Simulation summary

In-Zn-O in the amorphous phase (In:Zn at. ratio 5:1), O atom (neighbours In at 2.08 Å (which has 6 O), In at 2.09 Å (5 O), In at 2.12 Å (6 O), In at 2.53 Å (7 O)), quenched sample no. 6, free of defects, convolved with a 1 eV broadening function, energies calibrated on the observed peak of ZnO by r2SCAN with a full core hole (remark: not checked against measurements; a learned potential made the glass) → peak cross-section of the O K-edge absorption (1st of 2 peaks) 0.92 Mb, peak cross-section of the O K-edge absorption (2nd of 2 peaks) 0.81 Mb
A-lanthanum(III) oxide, nickel-for-lanthanum substitution (Ni_La), spin magnetic moments of 5 and 4 μB in charge states +2 and +1, respectively by DD-r2SCAN (remark: the same atoms are lower as another defect; the spin is unsure; one vibration describes it poorly; the host also self-traps holes; from an extrapolated curve; such barriers missed their lab check, and real ones can be far lower) → classical capture barrier from the configuration-coordinate curves (hole capture at charge +1) 0.00 eV
Al(111) (clean surface), C atom (in C2H4; bonded to 2 H and C, and to Al of the surface; one of 2 alike) of the adsorbed product of the step Et* → CH2=CH2* + H* (earlier: Et is adsorbed alone), adsorbed at an areal density of 0.91/nm² by RPBE ΔSCF on r2SCAN+rVV10 geometries (remark: not checked against measurements; the product may have lower forms) → core-level C 1s binding-energy shift (relative to C bonded to 3 H and C in gaseous C2H6, after adding the adsorbate-free surface's work function) -3.58 eV
a-SiO2 (4.1 OH/nm²), adsorbed product of the step O-H* + O-WCl5* → (O)2WCl4* + HCl (earlier: WCl6 binds at O-H and loses Cl as HCl), adsorbed at an areal density of 0.69/nm² by r2SCAN on r2SCAN+rVV10 geometries (remark: one small patch, and a learned potential made the glass; the surface is metastable, as it has a lower form; the product may have lower forms) → shift of the vacuum level by the adsorbate (relative to the adsorbate-free surface) 0.33 eV
H3O⁺-assisted aqueous hydrolysis of the Sn-O bond in the Sn silicate cluster SnF3-OSi(OH)3, extra explicit H2O: 3, etchant: 1 mol/L, reaction type: hydrolysis by B3LYP-D4/C-PCM (remark: this method missed its lab check; the metal has fewer neighbors than in many solids, so may react far more easily than its film; the metal may hold too few waters; ωB97M-V's barriers on metals are below measured ones; forms with a further bridge, which can be much lower, were left out) → Gibbs energy rise at 25 °C (between the two points that set ωB97M-V's barrier) 65.2 kJ/mol
the reaction N2H4* → 2 NH2* on Mo(110) precovered with 1.1 PhMe per nm², 1.75 nm² cell by RPBE//rev-vdW-DF2 → activation barrier from the adsorbed reactant 0.31 eV, reverse activation barrier from the separately adsorbed products 2.93 eV
Al2O3 on As-terminated In0.5Ga0.5As(001), As atom (bonded to 1 Ga at 2.42 Å, 1 Al at 2.57 Å and 1 In at 2.69 Å; 4.2 Å from the defect's centre; 0.6 Å into the In0.5Ga0.5As from the interface) at an As dangling bond (backed by one As, one Ga and one In) with O in place of the As (charge -2; 1.6 Å into the In0.5Ga0.5As from the interface) in a stack by r2SCAN ΔSCF on HSE06 geometries (remark: atoms' shifts narrowly missed their lab check; one small model of the interface; the alloy is an ordered stand-in; includes a wider rearrangement of the stack) → core-level As 3d binding-energy shift (relative to the same atom without the defect) -1.11 eV
monoclinic zirconium oxide in P2_1/c, molybdenum-for-zirconium substitution (Mo_Zr), charge -1, spin 3/2, about C1 symmetry, nucleus: O with 3 Zr at 2.14 to 2.25 Å and 1 Mo at 2.16 Å, 2.16 Å from the atom with the most spin by DFT-HSE06 → net p spin on the atom (in its PAW sphere) 0.011 electrons
tantalum substituting for aluminum at the Σ5 (310)[001] symmetric tilt grain boundary in θ-CuAl2, 1 solute atom per 0.91 nm² by DFT-PBEsol (remark: not checked against measurements) → Rice-Wang change in the work of separation per solute atom (negative if embrittling) (solute at its most stable site on either fracture surface) 0.29 eV
aqueous conversion of [Hf(C6H5O3)(OH)3(H2O)] (distorted octahedral, singlet, ligand bound by 1 carbonyl O and 1 phenolic O) to [Hf(C6H5O3)(OH)3(H2O)2] (pentagonal bipyramidal, singlet, ligand bound by 1 carbonyl O and 1 phenolic O), balanced by liquid water; ligand, in any protonation state: maltolate by ωB97M-V/SMD//B3LYP-D4 with no outer waters (remark: not checked against measurements) → standard Gibbs energy change at 25 °C 25.0 kJ/mol
unpassivated silicon (100) in the p(2×2) tilted-dimer structure, N atom (bonded to 2 C and Ta) of intact adsorbed Ta(NtBu)(NEt2)3, adsorbed at an areal density of 0.42/nm² by r2SCAN ΔSCF on r2SCAN+rVV10 geometries (remark: its lab check passed, but had no case like this; at best metastable, as a reacted form is lower) → core-level N 1s binding energy (from the vacuum level of the adsorbate-free surface, calibrated to one measured line) 403.31 eV
In-Ga-O in the amorphous phase (In:Ga at. ratio 1:5), O atom (bonded to 1 In and 2 Ga; 3.54 Å from the defect) at an O vacancy holding one H (charge -1; as H on metal; the missing O was bonded to 1 In and 2 Ga; nearest metals Ga at 1.4 Å, Ga at 1.6 Å, In at 2.4 Å, Ga at 2.9 Å and Ga at 3.4 Å) by DFT-r2SCAN (remark: such values missed their lab check; a learned potential made the glass; metals trap two of the electrons, and in HSE06 such forms are almost never as stable as charge +1; the sign means little, as η is near 1) → quadrupole coupling C_Q of ¹⁷O 5.11 MHz, field-gradient asymmetry η 0.90
unmodified palladium (111), ordered monolayer of the thiol C8H18S (R-SH → RS* + ½ H2, R = octyl), 4.36 × 10¹⁴ molecules/cm², 2 per cell by rev-vdW-DF2 (remark: r2SCAN+rVV10's magnetism here may be an artefact) → number of gauche bonds in the tails 0 per cell, mean number of bonds to the surface 2.5 per molecule, mean bond length from the molecule's S to the surface's Pd 2.39 Å
α-aluminium oxide in R-3c, chlorine-gallium pair (Cl_O–Ga_Al), charge -1, atom: Ga with 3 O at 2.04 to 2.16 Å and 1 Cl at 2.55 Å, part of the defect by r2SCAN ΔSCF (remark: such values missed their lab check, which had only other elements) → core-level Ga 2p binding-energy shift (relative to Ga on Al's site at charge 0) -2.43 eV, initial-state part of the Ga 2p shift (relative to Ga on Al's site at charge 0) -2.02 eV, final-state (screening) part of the Ga 2p shift (relative to Ga on Al's site at charge 0) -0.41 eV
transition state for diffusion of O into the TiN(100) surface, O areal density 1.4 × 10¹⁴ cm⁻², lowest-energy subsurface site no deeper than 2.15 Å ↔ lowest-energy site at 2.15–4.3 Å depth by rev-vdW-DF2 → vibrational frequency of O in the fixed host (lower of two modes across the path) 723 cm⁻¹, vibrational frequency of O in the fixed host (higher of two modes across the path) 803 cm⁻¹
near-interface trivalent silicon (two Si back bonds, one O back bond), Al2O3 on Si(001), 0.6 Å into the Si from interface 2, the lower (001) face of Si against Al2O3, total charge 0, reaction: Si-H + H2O → Si-OH + H2 by DFT-HSE06 (remark: one path at one site in one model; not checked against measurements) → energy of the initial state relative to the neutral passivated site alone and H2O in the gas -0.64 eV, energy of the transition state relative to the neutral passivated site alone and H2O in the gas 0.82 eV, energy of the final state relative to the neutral passivated site alone and H2O in the gas -0.86 eV
CH3N* → CH2N* + H* on the Sc/Si-terminated ScSi(010) surface (lattice constants c < a < b) by harmonic transition-state theory on RPBE//rev-vdW-DF2 → log10 of the forward rate constant in s⁻¹ (200 °C) 7.9, log10 of the forward rate constant in s⁻¹ (300 °C) 8.8, log10 of the forward rate constant in s⁻¹ (400 °C) 9.5, log10 of the backward rate constant in s⁻¹ (300 °C, per site at unit coverages) 5.9
V_As+O near the interface of Al2O3 and As-terminated GaAs(001), depth 0.7 Å in the GaAs, upper As-terminated (001) face against Al2O3, interface 1 by HISS (remark: one site in one model; the defect moves or rebonds away from this site; includes a wider rearrangement of the stack; not checked against measurements) → binding energy (positive if bound) relative to a free O atom (charge +1 before and after) 8.54 eV, binding energy (positive if bound) relative to a free O atom (charge 0 before and after) 7.64 eV, binding energy (positive if bound) relative to a free O atom (Fermi level at the VBM of GaAs) 8.54 eV
gas-phase proton-transfer reaction MoO2BrI + HI → MoO2I2 + HBr by CCSD(T)//ωB97X-D3(BJ) (remark: the same calculation in ωB97M-V missed its lab check on activation energies; its basis overbinds saddles with such heavy atoms, so the barrier is probably too low) → activation enthalpy at 298 K (from separated reactants, singlet path) 47.9 kJ/mol
tungsten in Im-3m, periodically ordered alloy containing 1 Cd_W per 16 W lattice sites, W15Cd (Pm-3m), neutral cell, [100] uniaxial tension with lateral and shear stresses relaxed by DFT-PBEsol (remark: not checked against measurements; earlier instabilities weren't tested) → ideal tensile strength (first peak of the true stress) 21.9 GPa, engineering tensile strain at the peak stress 12.5 %, change in the ideal tensile strength from the pure host's -26.6 %
NH2/NH-terminated β-Si3N4(0001) (6.0 NH2/nm², 6.0 NH/nm²), etch step (*N)2(*NH)Si(SH) + HF(g) + H2O(g) → (*N)2SiF(SH) + *NH2 + H2O(g) (HF breaking the Si-N back bond (to *NH), with H2O as the proton's relay), periodic slab with a lateral area of 1.50 nm² by HSE06-D3(BJ)//r2SCAN+rVV10 (remark: not checked against measurements; the path runs on past a lower adduct) → reaction energy (from the separated reactants to the separated products) 1.43 eV, reaction energy (from the separated reactants to the adsorbed products, before desorption) 0.88 eV, desorption energy of the gaseous product 0.55 eV
In-Zn-O in the amorphous phase (In:Zn at. ratio 2:1), O atom (neighbours Zn at 1.96 Å (which has 4 O), In at 2.18 Å (5 O), In at 2.19 Å (6 O), In at 2.20 Å (5 O); 2.42 Å from the defect) at an O vacancy (charge +2; the missing O was bonded to 2 In and 2 Zn; nearest metals Zn at 2.1 Å, In at 2.4 Å, Zn at 2.5 Å, In at 2.7 Å and In at 3.2 Å) by r2SCAN with a full core hole (remark: such values missed their lab check; a learned potential made the glass) → shift of the onset of the O K-edge absorption (relative to the same atom without the defect) -0.43 eV, shift of the centroid of the O K-edge absorption (relative to the same atom without the defect) -0.07 eV
atomic O adsorbed on Al/Co-terminated CoAl(110) precovered with 13.2 O per nm², 0.91 nm² cell by rev-vdW-DF2 (remark: the surface itself rearranges; the layer rearranges into a higher form than its reference, and a lower one may exist; an adsorbed state may be short-lived; may include a further rebuilding of the surface) → net Bader charge on the adsorbate -1.47 e, work function change on adsorption 0.46 eV, highest harmonic wavenumber of the adsorbate 656 cm-1
orthorhombic antipolar HfO2 (space group No. 61, Pbca) containing yttrium on 6.25% of its cation sites and charge-balancing oxygen vacancies on 1.56% of its O sites, +3% biaxial strain relative to the polar phase's (001) plane, lowest-energy orientation for this phase, one Hf30Y2O63 SQS cell by HSE06 on r2SCAN+rVV10 geometries (remark: not checked against measurements) → highest filled level relative to the polar Pca21 film's (aligned at the anions) 0.01 eV, lowest empty level relative to the polar Pca21 film's (aligned at the anions) 0.45 eV
polar orthorhombic (Pca21) HfO2 with Sc on 12.5% of the cation sites and compensating vacancies on 3.12% of the O sites, (001) film at +2% biaxial strain, one quasi-random Hf28Sc4O62 cell, lowest unconstrained path found for polarization reversal in 32 formula units by HSE06 on r2SCAN+rVV10 geometries → theoretical band gap (at the transition state) 5.37 eV
amorphous In-Ga-Zn oxide (In:Ga:Zn = 1:2:1), O atom (bonded to 1 In, 2 Ga and 1 Zn; 3.70 Å from the defect) at an O vacancy holding one H (charge +1; as H on metal; the missing O was bonded to 2 Ga and 1 Zn; nearest metals Ga at 1.6 Å, Zn at 2.6 Å, Ga at 2.7 Å, Ga at 2.9 Å and Ga at 3.1 Å) by HSE06 on r2SCAN geometries (remark: such values missed their lab check; a learned potential made the glass) → quadrupole coupling C_Q of ¹⁷O 1.26 MHz
thermal ALD of Cu on Cu(111) from Cu(hfac)2, then CH3CH2I, then H2, doses: 10 Pa for 2 s then 100 Pa for 10 s then 100 Pa for 10 s, with 5 s purges, hfac: hexafluoroacetylacetonate by a mean-field microkinetic model on r2SCAN+rVV10//rev-vdW-DF2 (worse than guessing on published processes) (remark: this model missed its lab check; the precursor already loosens a ligand as it lands; the model has no sink for the precursor's carbon, so any that stays limits growth; self-limited growth, with solid C favoured) → net Cu growth per cycle (300 °C) 0.89 atoms/nm²
disilicon dinitride oxide in Cmc2_1, interstitial palladium (Pd_i) diffusion, path: the lowest for long-range travel along one line, charge 0 by DD-r2SCAN (remark: not checked against measurements) → migration barrier 0.46 eV, migration volume (positive if pressure raises the barrier) 4.2 Å³, slope of the migration barrier with tensile biaxial strain in the (001) plane -97 meV/%, slope of the migration barrier with tensile strain under uniaxial stress along [100] -13 meV/%
ferroelectric Pca2_1 Hf0.5Zr0.5O2(001) film sandwiched between O-terminated IrO2(100) electrodes under short-circuit conditions, 8 cation planes thick, ordered alloy, rutile IrO2 strained to fit the film, abrupt single-domain model, polarization counted from cubic fluorite, with 1 O added for each outermost cation at its top interface, polarized away from the top interface by RPBE on r2SCAN+rVV10 geometries (remark: the same calculation in HSE06 missed its lab check; the film became distorted at an interface) → electron barrier (interface that the polarization points away from) 3.46 eV, electron barrier (interface that the polarization points toward) 1.56 eV, hole barrier (interface that the polarization points away from) 0.71 eV, hole barrier (interface that the polarization points toward) 2.60 eV
In-Ga-O in the amorphous phase (In:Ga at. ratio 1:2), O atom (neighbours Ga at 1.78 Å (which has 4 O), Ga at 1.79 Å (4 O); 3.12 Å from the defect) at an O vacancy (charge +2; the missing O was bonded to 2 In and 1 Ga; nearest metals In at 2.2 Å, In at 2.3 Å, Ga at 2.8 Å, Ga at 3.3 Å and Ga at 3.5 Å), broadened by 1 eV, energy scale aligned to the experimental peak of ZnO by r2SCAN with a full core hole (remark: such values missed their lab check; a learned potential made the glass; includes a lasting rearrangement of the glass) → onset of the O K-edge absorption (where the cross-section reaches 0.25 Mb) 531.93 eV, centroid of the O K-edge absorption (over 528 to 548 eV) 538.56 eV, peak energy of the O K-edge absorption (1st of 3 peaks) 534.4 eV, peak energy of the O K-edge absorption (2nd of 3 peaks) 537.5 eV, peak energy of the O K-edge absorption (3rd of 3 peaks) 546.6 eV
amorphous oxide with a metal composition of In:Ga:Zn = 2:1:1, In atom (neighbours O at 2.09, 2.12, 2.17 and 2.25 Å; H at 1.79 Å; nearest metal Ga at 2.90 Å; 1.79 Å from the defect) at an O vacancy holding one H (charge -1; as H on metal; the missing O was bonded to 1 In, 2 Ga and 1 Zn; nearest metals Ga at 1.6 Å, Ga at 1.6 Å, Zn at 2.1 Å, In at 2.1 Å and In at 3.7 Å) by HSE06 on r2SCAN geometries (remark: such values missed their lab check, which had only other elements; a learned potential made the glass; it may ionize in a larger cell; metals trap two of the electrons, and in HSE06 such forms are almost never as stable as charge +1) → quadrupole coupling C_Q of ¹¹⁵In -255 MHz, field-gradient asymmetry η 0.88
Ga-Zn-O in the amorphous phase (Ga:Zn at. ratio 5:1), O atom (bonded to 2 Ga and 1 Zn; to 2 Ga and 2 Zn without the defect; 2.64 Å from the defect) at an O vacancy (charge +2; the missing O was bonded to 2 Ga and 2 Zn; nearest metals Ga at 2.2 Å, Ga at 2.4 Å, Zn at 2.5 Å, Zn at 2.8 Å and Ga at 3.4 Å) by HSE06 on r2SCAN geometries (remark: such values missed their lab check; a learned potential made the glass; the sign means little, as η is near 1) → quadrupole coupling C_Q of ¹⁷O 4.10 MHz